## SnZr2WS8 in P3m1
DFT (LDA) results
average DOS within approximately ±0.4 eV of the Fermi level: 0.209 states/eV per atom

## Sn5SbAs6 in Cm, +1% biaxial strain in the (100) plane, other dimensions held
vdW-DF-cx results
average DOS within approximately ±0.4 eV of the Fermi level: 0.404 states/eV per atom